Simulation summary

monoclinic Mo1 O5 V1 in Cm, at 600 K
functional: r2SCAN+U
frequency at 50% cumulative lattice thermal conductivity for 100 nm grains: 91 cm^-1
frequency at 90% cumulative lattice thermal conductivity for 100 nm grains: 396 cm^-1

monoclinic F1 O3 Re1 in P2/c, at 300 K
functional: r2SCAN+rVV10
frequency at 50% cumulative lattice thermal conductivity for 100 nm grains: 42 cm^-1
frequency at 90% cumulative lattice thermal conductivity for 100 nm grains: 654 cm^-1

rhombohedral La3 O3 S1 in R-3, at 300 K
functional: r2SCAN
frequency at 50% cumulative lattice thermal conductivity for 100 nm grains: 67 cm^-1
frequency at 90% cumulative lattice thermal conductivity for 100 nm grains: 130 cm^-1

Sr3Ni2O5 in Immm, at 300 K
functional: r2SCAN+U
frequency at 50% cumulative lattice thermal conductivity for 100 nm grains: 112 cm^-1
frequency at 90% cumulative lattice thermal conductivity for 100 nm grains: 280 cm^-1